Calculated properties

[r2SCAN+rVV10 with HSE06 band edges] monoclinic Ga₂O₃(100) with a pyrite-type RuSe₂(100) overlayer: valence offset (film less substrate) = 1.80 eV, conduction offset (film less substrate) = -1.14 eV
[r2SCAN+rVV10 with HSE06 band edges] 1L-TiS₃/Sn(100) interface (remark: this method failed a lab check: a barrier's change between two contacts, against spectra): electron barrier = 0.232 eV, hole barrier = 0.883 eV
[r2SCAN+rVV10] rhombohedral RbTbSe₂(0001)/rhombohedral Al₂O₃(0001) interface, coincidence cell 2: work of separation = 0.435 J/m², shortest distance across = 2.71 Å, interface dipole = -1.37 eV
[r2SCAN+rVV10] fluorite-type DyH₂(111)/tetragonal InGaSb₂(112) [zincblende (110)] interface, coincidence cell 3 (remark: this method failed a lab check: work of separation): work of separation = 1.24 J/m²
[r2SCAN+rVV10 with HSE06 band edges] cubic TiN(100)/L-Mg₂NF(001) stack, coincidence cell 2 (remark: this method failed a lab check: a barrier's change between two metals on one substrate): electron barrier = 0.844 eV, hole barrier = 2.83 eV
[r2SCAN+rVV10] orthorhombic BaPbO₃(100)/cubic BaF₂(110) interface, coincidence cell 2: work of separation = 0.599 J/m², shortest distance across = 2.58 Å, interface dipole = 1.97 eV
[r2SCAN+rVV10 with HSE06 band edges] cubic SrTl(100)/rhombohedral ScAlCO(112̄0) stack (remark: this method failed a lab check: a barrier's change between two metals on one substrate): electron barrier = 0.493 eV, hole barrier = 0.676 eV
[r2SCAN+rVV10 with HSE06 band edges] tetragonal CuGaSe₂(110) with a rock-salt KH(110) overlayer: valence offset (film less substrate) = -2.32 eV, conduction offset (film less substrate) = 0.822 eV
[r2SCAN with HSE06 band edges] Sn–ZnTe(110) interface (remark: this method failed a lab check: a barrier's change between two contacts on one III–V crystal; this method failed a lab check: a barrier's change between two nitrides or other such compounds on Si or Ge): electron barrier = 1.13 eV, hole barrier = 0.830 eV
[r2SCAN+rVV10] Pb(001) on ZrO2(−111) (baddeleyite structure) (remark: this method failed a lab check: a work of adhesion's change between two substrates): work of separation = 0.440 J/m², work of adhesion (at most twice the metal's surface energy) = 0.445 J/m², contact angle = 92.7 degrees
[r2SCAN+rVV10] bilayer GeP2S6 (remark: this method failed a lab check: work of separation): work of separation = 0.264 J/m²
[r2SCAN+rVV10 with HSE06 band edges] cubic Ge(110) with a hexagonal CuScO₂(112̄2) overlayer, coincidence cell 2: valence offset (film less substrate) = -1.61 eV, conduction offset (film less substrate) = 1.37 eV
[r2SCAN+rVV10] Pt(001) on top of ScPO₄(100) (zircon structure): spacing = 2.01 Å
[r2SCAN+rVV10 with HSE06 band edges] ZrSeS on MoSe2: electron barrier from the lower sheet into the upper = -1.02 eV
[r2SCAN+rVV10] tetragonal Ti₄O₅(100)/trigonal BaMg₂P₂(101̄1) interface (remark: this method failed a lab check: work of separation): work of separation = 1.09 J/m²
[r2SCAN+rVV10 with HSE06 band edges] anti-ThCr2Si2-type La₂BiO₂(101)/cubic HfO₂(111) stack (remark: this method failed a lab check: a barrier's change between two metals on one substrate): electron barrier = 0.490 eV, hole barrier = 4.94 eV
[r2SCAN with HSE06 band edges] Cr3Ir on amorphous HfO2 (remark: a learned potential made the glass; doubtful): hole barrier = 3.79 eV
[r2SCAN with HSE06 band edges] IrSr on amorphous HfO2 (remark: a learned potential made the glass; doubtful): hole barrier = 4.56 eV
[r2SCAN+rVV10 with HSE06 band edges] fcc Cu(100)/cubic CaS(100) stack (remark: this method failed a lab check: a barrier's change between two metals on one substrate): electron barrier = 0.697 eV, hole barrier = 2.70 eV
[r2SCAN+rVV10 with HSE06 band edges] Pm-3m YMg(100) on P-4m2 AlInAs2(100) [zincblende (110)], fit 2 (remark: this method failed a lab check: a barrier's change between two metals on one substrate): electron barrier = 0.528 eV, hole barrier = 0.870 eV
[r2SCAN+rVV10] rhombohedral Sb(0001)/α-Ta(110) interface: work of separation = 1.86 J/m², shortest distance across = 2.72 Å, contact potential = -0.861 eV
[r2SCAN+rVV10] cubic CoCr₂O₄(110)/monoclinic Al₂O₃(100) interface, coincidence cell 2: work of separation = 0.991 J/m², shortest distance across = 1.96 Å, interface dipole = -0.625 eV
[r2SCAN] CaZrSb (P4/nmm): density = 5.23 g/cm³, energy above competing phases = 18 meV/atom, cohesive energy = 4.36 eV/atom, states at Fermi level = 0.27 per eV per atom
[r2SCAN+rVV10 with HSE06 band edges] LaOBr on MoSe2: electron barrier from the lower sheet into the upper = 1.44 eV